Ti2N in P4_2/mnm, migration of the cadmium interstitial by r2SCAN → local magnetic moment on Cd in the transition state 0 μ_B, transition-state relaxation volume 17.4 Å^3, closest Cd-Ti contact in the saddle-point configuration 2.35 Å, closest Cd-N contact in the saddle-point configuration 2.55 Å